Within rev-vdW-DF2//r2SCAN+rVV10, the reaction GeH4(g) + NH2* → NH(GeH3)* + H2(g) (exchange with a surface group; the two bonds swap partners) at a surface Ga atom on H-passivated GaN(0001), except at the reaction site (three out of four top-layer atoms carry H, as does an Ga next to the site, 1.05 nm² simulation cell) (remark: not checked against measurements; the surface rearranged as it relaxed) is found to have a reactant adsorption energy (negative if bound) of -0.52 eV, an energy change on going from the separated reactants to the separated products of 0.02 eV, an E(adsorbed products) − E(separated reactants), before desorption of -0.16 eV and a desorption energy of the volatile product of 0.18 eV. The reaction O-SnMe(NMe2)2* + O3 → O-Sn(NMe2)2(OOOMe)* (oxidant's insertion; following O-H* + SnMe(NMe2)3 → O-SnMe(NMe2)2* + HNMe2; the grafted Sn is bonded to one O of the surface) on α-cristobalite SiO2(101) with 4.9 Q3 silanols (single Si-OH) per nm² (1.63 nm² supercell) was studied in RPBE//r2SCAN+rVV10 (remark: not checked against measurements; the surface has already gained unpaired spins), where its reactant adsorption energy (negative if bound) equals -0.22 eV. Within HSE06-D3(BJ)//r2SCAN+rVV10, the reaction N-H* + AlH3(NMe3) → N-AlH2(NMe3)* + H2 (first ligand exchange) on NH2/NH-terminated β-Si3N4(0001) (6.0 and 6.0 nm⁻², respectively) (cell area 1.50 nm²) (remark: not checked against measurements) is found to have an E_ads before reaction (negative = bound) of -0.90 eV, a final-state energy with the by-product desorbed, referenced to the isolated reactants of -1.10 eV, an energy of reaction with all products still adsorbed, relative to the isolated reactants of -1.17 eV and an energy of desorption of the volatile reaction product of 0.07 eV. The ligand transfer Cl* + HI → I* + HCl, which hands I to a top Hf atom (originally bonded to 4 O and 3 Cl) on chlorinated m-HfO2(-111) with 9.2 Cl/nm² (1.31 nm² supercell) was studied in rev-vdW-DF2//r2SCAN+rVV10 (remark: not checked against measurements; includes the strain of a crowded layer), where its reactant adsorption energy before reaction (negative means binding) equals -0.24 eV and its ΔE (separated reactants → separated products, most stable surface structure found) equals 0.27 eV. Within ωB97M-V//r2SCAN+rVV10, the reaction GeH4(g) → GeH3* + H* (dissociative adsorption; GeH3 goes to the N atom and H to the In atom) at two bonded surface atoms (bare In and bare N) on unpassivated clean InN(11-20) surface (1.40 nm² supercell) (remark: not checked against measurements) is found to have a reactant adsorption energy (negative if bound) of -0.54 eV and a reaction energy ΔE, separated reactants → product of -1.71 eV. Within HSE06-D3(BJ)//r2SCAN+rVV10 with a ωB97M-V cluster correction, the etch step (*Ge)2GeBr2 + H2O(g) → (*Ge)GeBr2(OH) + *GeH (H2O breaking the Ge-Ge back bond; once the site has reacted with 1 Br2) on Br-terminated Ge(100)-(2×1) (one Br per dimer atom) (cell area 1.28 nm²) (remark: not checked against measurements; includes the strain of a crowded layer; one ligand starts as a bridge to another atom) is found to have an E_ads of the reactant (negative if bound) of -0.26 eV. Within ωB97M-V//r2SCAN+rVV10, the ligand transfer F* + AlCl(CH3)2 → Cl* + AlF(CH3)2, which hands Cl to a top Mg atom (originally bonded to 5 F) on MgF2 (110) (1.58 nm² supercell) (remark: not checked against measurements) is found to have a reactant adsorption energy before reaction (negative means binding) of -1.91 eV. Within HSE06-D3(BJ)//r2SCAN+rVV10, the etch step (*Si)(*SiH)2Si(OCH3) + HF(g) → (*Si)(*SiH)SiF(OCH3) + *SiH2 (HF breaking the Si-Si chain bond) on hydrogen-terminated silicon (110) with one Si-H bond per top-layer atom (cell area 1.25 nm²) (remark: not checked against measurements) is found to have an E_ads of the reactant (negative if bound) of -0.32 eV and a ΔE (separated reactants → product) of -0.11 eV. Within rev-vdW-DF2//r2SCAN+rVV10, the reaction SiH4 → SiH3* + H* (dissociative adsorption) on bare Al(111) (1.10 nm² cell) (remark: not checked against measurements) is found to have a reactant adsorption energy (negative if bound) of -0.20 eV and a reaction energy ΔE, separated reactants → product of 0.11 eV. The reaction GeCl4(g) → GeCl3* + Cl* (dissociative adsorption; GeCl3 goes to the Ge atom and Cl to the Sn atom) at the two atoms of one dimer (bare Ge and bare Sn) on H/Ge(001)-(2×1), H-covered everywhere but the reaction site (2.56 nm² supercell) was studied in HSE06-D3(BJ)//r2SCAN+rVV10 (remark: not checked against measurements), where its reactant adsorption energy (negative if bound) equals -0.65 eV and its E_rxn at the most stable site found (product vs. separated reactants) equals -2.60 eV. The reaction O-H* + TiBr4 → O-TiBr3* + HBr (first ligand exchange) on hydroxylated anatase TiO2(001), with 4.7 terminal OH per nm² (1.28 nm² cell) was studied in ωB97M-V//r2SCAN+rVV10 (remark: not checked against measurements; other bonds change too), where its reactant adsorption energy (negative if bound) equals -1.09 eV. The reaction AsH2C(CH3)3(g) → AsHC(CH3)3* + H* (dissociative adsorption) at the two atoms of one dimer (bare As and bare As) on adsorbate-free c(4×4)β GaAs(001) (dimer in the middle position of its block, in-plane cell area 1.28 nm²) was studied in r2SCAN+rVV10 (remark: not checked against measurements), where its reactant adsorption energy (negative if bound) equals -0.49 eV and its E_rxn at the most stable site found (product vs. separated reactants) equals -0.70 eV. Within r2SCAN+rVV10, the etch step CF3I(g) → CF3 (on 1 O) + I (on 2 Zn) (CF3I breaking its C-I bond) on clean w-ZnO(10-10) (cell area 1.34 nm²) (remark: not checked against measurements) is found to have an E_ads of the reactant (negative if bound) of -0.92 eV and a ΔE (separated reactants → product) of -3.09 eV. Within RPBE//r2SCAN+rVV10, the reaction PH3(g) → PH2* + H* (dissociative adsorption) at the two atoms of one dimer (bare As and bare As) on clean InAs(001)-β2(2×4) (dimer in the top layer, surface cell of 2.96 nm²) (remark: not checked against measurements) is found to have a reactant adsorption energy (negative if bound) of -0.09 eV and a reaction energy ΔE, separated reactants → product of 0.60 eV. The ligand transfer F* + TiCl4 → Cl* + TiFCl3, which hands Cl to a top Ga atom (originally bonded to 3 F and 2 O; already with 2 Cl in place of as many F) on fluorinated (010)-oriented beta-phase Ga2O3, fluorine areal density 11.6×10¹⁴ cm⁻² (1.37 nm² supercell) was studied in HSE06-D3(BJ)//r2SCAN+rVV10 (remark: not checked against measurements; the surface is metastable, as it has a lower form), where its reactant adsorption energy before reaction (negative means binding) equals -1.38 eV. The reaction O-H* + InMe2(dmp) → O-InMe(dmp)* + CH4 (first ligand exchange; dmp = 3-dimethylaminopropyl) on hydroxylated (110) face of rutile SnO2 with 4.7 terminal OH and 4.7 bridging OH per nm² (1.29 nm² supercell) was studied in HSE06-D3(BJ)//r2SCAN+rVV10 (remark: not checked against measurements; sensitive to the slab's thickness), where its reactant adsorption energy (negative if bound) equals -0.76 eV.